{"formula": "the reactant complex of the gas-phase abstraction Al(C2H5)3 + Br → Al(C2H4)(C2H5)2 + HBr", "case": "doublet", "xc": "PW6B95-D3(BJ)//ωB97X-D3(BJ)", "remark": "not checked against measurements", "enthalpy minus the summed enthalpies of the isolated reactants, all at 298 K [kJ/mol]": -182.4}